Simulation summary

## α-cristobalite SiO2(101) with 4.9 single silanols per nm², band of the B-O stretch of O bonded to B and Si (mixed with the symmetric B-O stretch of OH bonded to B; one mode per cell) at the reacting site before the step B-O-H* + HfCl4 → B-O-HfCl3* + HCl (earlier: BCl3 binds at O-H and loses Cl as HCl, then H2O replaces the grafted group's Cl with OH, releasing HCl (twice)), 1.6 nm² cell
GGA-PBEsol results
mean length of the stretching bonds: 1.358 Å